Computed values

Q: What does RPBE on r2SCAN geometries give for Ta in solid solution in hexagonal HfB₂ [No. 191] (rich limits set by the pure elements or spontaneous vacancies, ignoring other compounds) (remark: the same calculation in r2SCAN missed its lab check; may not be converged with the cell's size; this route is in doubt)?
A: The equilibrium activation energy of diffusion by Hf vacancies, from its most stable site (Hf-rich) is 11.02 eV and the equilibrium activation energy of diffusion by Hf vacancies, from its most stable site (B-rich) is 8.09 eV.